Simulation summary

| Formula | Space group | Functional | Result |
|---|---|---|---|
| monoclinic Hf6C5 | C2/m | r2SCAN | interband ε2 (0.5 eV) 20; interband ε2 (0.75 eV) 16; interband ε2 (1 eV) 16; interband ε2 (1.25 eV) 16; interband ε2 (1.5 eV) 13; interband ε2 (2 eV) 14 |
| ZnInGa | F-43m | r2SCAN | interband ε2 (3 eV) 8.2; interband ε2 (5 eV) 2.4 |